DFT results

Si4O5(BO3)2 (P1, triclinic) | r2SCAN+rVV10 | V/N 12.5 Å3/atom
Pb4Pt3Sn5O24 (P2, monoclinic) | HSEsol | V/N 12.0 Å3/atom
Ti2GaAl4Ge (C2/m) | DFT-PBEsol | V/N 15.4 Å3/atom
CaCoPt4AuSn (P4/mmm, tetragonal) | DFT (r2SCAN) | V/N 16.8 Å3/atom